Simulation summary

Task: estimate the r2SCAN molecular dynamics result for the recoil ejection of Cl from the surface of (100)-oriented TiN with 5.6 × 10¹⁴ chlorine atoms/cm² added to its bare surface (kick along the outward normal to the Cl atom, which has 1 Cl-Ti bond to the surface and is outermost, 0.71 nm² cell at 0 K, one trajectory after a recoil of 4.23 eV).
Answer: peak restoring force on Cl 2.40 eV/Å, upward displacement of the Cl atom at maximum force 0.59 angstrom, ejection angle from the surface normal as the Cl clears the surface 0 °, lateral KE of the ejected Cl as it comes clear 0.00 eV, total kinetic energy of the slab atoms at the moment the Cl comes clear 0.48 eV and largest slab-atom displacement at the moment the ejected Cl comes clear 0.23 angstrom

Task: estimate the DFT-r2SCAN result for an O atom (bonded to 1 In, 1 Ga and 2 Zn; 3.20 Å from the defect) at an O vacancy holding one H (charge +1; as H on metal; the missing O was bonded to 1 In, 1 Ga and 1 Zn; nearest metals In at 1.8 Å, Zn at 2.5 Å, Ga at 2.6 Å, In at 3.2 Å and Zn at 3.4 Å) in amorphous In-Ga-Zn-O (In:Ga:Zn = 1:1:4) (remark: such values missed their lab check; a learned potential made the glass).
Answer: electric quadrupole coupling constant C_Q of the O-17 nucleus 2.15 MHz and asymmetry parameter of the nuclear quadrupole interaction 0.74

Task: estimate the scalar-relativistic Hartree-Fock result for an isolated neutral Rb–Pb atom pair (lowest electronic state found, relative to the separate atoms) (remark: not checked against measurements).
Answer: potential energy of interaction with the atoms 0.35 Å apart 10340.4 eV, potential energy of interaction with the atoms 0.4 Å apart 7146.6 eV, potential energy of interaction with the atoms 0.45 Å apart 5027.8 eV, potential energy of interaction with the atoms 0.5 Å apart 3588.1 eV, potential energy of interaction with the atoms 0.6 Å apart 1966.1 eV and potential energy of interaction with the atoms 0.7 Å apart 1163.1 eV

Task: estimate the DFT-HSE06 result for a Si dangling bond (backed by three Si, a centre of the Pb family) near the interface of SiO2 on Si(001) (model 2) (1.1 Å into the Si from interface 1) (remark: one site in one model; one charge is only metastable; this method failed its lab check).
Answer: optical (vertical) transition level ε_opt(+1→0) above the valence band edge of Si 0.11 eV, reorganization energy in the final charge state, q = +1 → 0 0.19 eV, optical (vertical) transition level ε_opt(0→+1) above the valence band edge of Si -0.23 eV, reorganization energy in the final charge state, q = 0 → +1 0.15 eV and mass-weighted structural difference between the equilibrium geometries in charge states +1 and 0 1.9 amu^½ Å

Task: estimate the DFT-r2SCAN result for interstitial Ir in amorphous TaC (relaxed from the largest voids, mean over sites) (remark: a learned potential made the glass).
Answer: Ir Bader charge in the transition state for the lowest-barrier migration hop -0.36 e, Bader atomic volume of Ir at the saddle point of the lowest-barrier jump 18.2 Å3, magnetic moment of Ir at the saddle point of the jump with the lowest migration barrier 0.0 μ_B and NN distance of Ir (saddle point, lowest-barrier hop) 2.06 angstrom

Q: What does rev-vdW-DF2 give for MoOF2(a) → MoF2(a) + O(a) on the Mo(321) facet?
A: The molybdenum-oxygen distance in the activated complex (bond being broken) is 3.17 angstrom, the ν‡ (magnitude of the imaginary frequency, fixed slab) is 117 cm⁻¹, the net atomic Bader charges summed over the adsorbate in the transition state is -1.69 e and the E_ZPE(TS) − E_ZPE(IS) is -0.02 eV.

Q: What does DFT-HSE06 give for As on Hf's site in HfZrO4 (P21) (an ordered alloy) (remark: the host's gap may be too narrow; this method missed its lab check)?
A: The (+1/-1) charge transition level above the VBM is 2.56 eV and the (+1/-1) charge transition level below the CBM is 3.19 eV.

Task: estimate the LAK on r2SCAN geometries result for an O atom (bonded to 3 Ga; 2.78 Å from the defect) (the higher in coupling of 2 such) at an O vacancy holding one H (charge +1; as H on metal; the missing O was bonded to 2 Ga and 1 Zn; nearest metals Ga at 1.9 Å, Ga at 2.0 Å, Ga at 3.2 Å, Ga at 3.3 Å and Zn at 3.5 Å) in a-GaZnO (Ga:Zn = 5:1) (remark: such values missed their lab check; a learned potential made the glass; the sign means little, as η is near 1).
Answer: electric quadrupole coupling constant C_Q of the O-17 nucleus 4.37 MHz

Task: estimate the transition-state theory on r2SCAN+rVV10 result for the reaction HfCl4 → HfCl3* + Cl* at a full inhibitor layer of 3-hexyne (bound by hexyne + H* → C6H11*; 2.5 per nm²) on a-HfO2 slab with 6.7 surface OH per nm² (1.19 nm² cell, gas at 10 Pa) (remark: not checked against measurements; a lower path may exist; from a constrained structure, not a true saddle; includes a rearrangement of the surface; one patch of a glass that a learned potential made; the top may be a constrained point on the way into the layer; with estimated vibrations).
Answer: log10 of the prefactor of the reaction from the adsorbed state in s⁻¹ at 250 °C 12.9 and log10(k/s⁻¹) from the adsorbed state at 250 °C -3.0

Q: What does DFT-r2SCAN give for a Ga atom (bonded to 4 O; 3.37 Å from the defect) at an O vacancy holding two H (charge 0; as two H on metals; the missing O was bonded to 2 Ga and 1 Zn; nearest metals Ga at 1.7 Å, Ga at 1.9 Å, Zn at 2.0 Å, Zn at 3.8 Å and In at 3.9 Å) in InGaZnO4 in the amorphous state (remark: such values missed their lab check; a learned potential made the glass)?
A: The C_Q (e²qQ/h) of ⁷¹Ga is -8.5 MHz and the asymmetry parameter of the nuclear quadrupole interaction is 0.48.

Q: What does r2SCAN+rVV10 + harmonic transition-state theory on rescaled rev-vdW-DF2 geometries and vibrations give for upward diffusion of subsurface carbon at the Al/Ni-terminated (110) facet of NiAl (1.4 C atoms/nm², from its most stable site 2.15 to 4.3 Å deep to that up to 2.15 Å deep) (remark: not checked against measurements; a whole plane shifted sideways, so it may depend on the slab's size)?
A: The base-10 logarithm of the rate constant in s⁻¹ at 200 °C is 12.2, the base-10 logarithm of the rate constant in s⁻¹ at 300 °C is 12.3 and the base-10 logarithm of the rate constant in s⁻¹ at 400 °C is 12.5.

Task: estimate the ωB97X-D3(BJ) result for gaseous Ge2H6⁺ (doublet, cation of: digermane).
Answer: distance from central Ge to ligand H 1.520 angstrom, R_Ge–Ge 2.741 angstrom, Ge-Ge-H angle (at the central atom) 98 degrees and H-Ge-H angle (at the central atom) 118 degrees

Q: What does rev-vdW-DF2//r2SCAN+rVV10 give for the reaction O(surface) + 2 HBr(g) → 2 Br(surface) + H2O(g) on restructured clean β-Ga2O3(010) after O-to-Br exchange of 2.9 O nm⁻² at 2 Br per O removed (1.37 nm² cell) (remark: not checked against measurements; a rebuilt layer, which a real surface needn't reach)?
A: The mean reaction energy between zero coverage and this coverage is -2.41 eV and the incremental reaction energy, averaged from 0.7 per nm² up to this coverage is -2.23 eV.

Q: What does r2SCAN ΔSCF on r2SCAN+rVV10 geometries give for a surface O atom (bonded to 2 H and Zr; accepting an H bond from O, donating an H bond to O; 0.7 Å above the adsorbate-free surface's top heavy atom) beside reacted H2O2 (split into HO2 (on Zr) and H (on O)) on hydroxylated monoclinic ZrO2(-111), with 4.5 bridging OH per nm² (coverage 0.75 per nm²) (remark: its lab check passed, but had no case like this; other products may be lower)?
A: The O 1s core-electron binding energy (CEBE) from the adsorbate-free substrate's vacuum level on a scale anchored to one measured line is 538.59 eV, the O 1s binding energy shift relative to the substrate peak is 3.93 eV, the initial-state O 1s chemical shift referenced to the substrate signal is 1.82 eV and the final-state contribution to the O 1s core-level shift relative to the substrate peak is 2.11 eV.

Task: estimate the DD-PBE0 result for interstitial molecular N2 in amorphous gallium zinc oxide (Ga:Zn = 1:1) (at a site beside a void where it rests at charge 0 as an N2 molecule, with N bonded to no metal, and N bonded to Zn at 2.29 Å, Fermi level at the conduction band minimum, against N2 gas) (remark: a learned potential made the glass; not checked against measurements; without dispersion; one site in one model).
Answer: charged-state formation energy (q = 0) 1.70 eV

Q: What does HSE06 + Boltzmann transport with a constant relaxation time give for NaTl (sodium thallide) (Cmcm, no. 63) (r2SCAN structure, axes c < b < a) (remark: the same calculation in r2SCAN missed its lab check on Hall coefficients for a constant mean free path; a component's sign depends on the scattering that is assumed; so anisotropic that a polycrystal's value can lie far from the mean)?
A: The low-field ordinary Hall constant at 295 K for a field applied along the a direction (positive if hole-like) is -1.20 ×10⁻¹⁰ m³/C, the 295 K ordinary Hall coeff. (low field, B along b, − for electrons, + for holes) is -4.80 ×10⁻¹⁰ m³/C, the initial slope dρ_H/dB of the ordinary Hall resistivity at 295 K for B ∥ c (negative if electron-like) is -0.496 ×10⁻¹⁰ m³/C and the 295 K ordinary Hall coeff. (low field, avg. over directions, − for electrons, + for holes) is -2.16 ×10⁻¹⁰ m³/C.